DFT results

r2SCAN meta-GGA predicts that ZnZr3 [P-6m2] has an average volume per atom of 21.5 Å3/atom. TM predicts that Ta3TiC2Sn2 [P3m1] has an average volume per atom of 15.2 Å3/atom. rev-vdW-DF2 predicts that trigonal Zr₂N [P-3m1] has an average volume per atom of 16.2 Å3/atom. DFT (PBEsol) gives BaSrCu2S2F2 [P4mm] an average volume per atom of 17.2 Å3/atom. DFT-LDA gives orthorhombic NbHf₃C₂N₂ [Cmmm] an average volume per atom of 11.4 Å3/atom. optB86b-vdW predicts that rhombohedral GeSb₃ [R-3m] has an average volume per atom of 28.4 Å3/atom. HSE06 hybrid DFT predicts that cubic Co₃VTe₄ [P-43m] has an average volume per atom of 21.5 Å3/atom. PBEsol+D3(BJ) predicts that tetragonal AgSrSi₃ [I4mm] (under biaxial strain of +1.2% in the (110) plane) has an average volume per atom of 18.7 Å3/atom.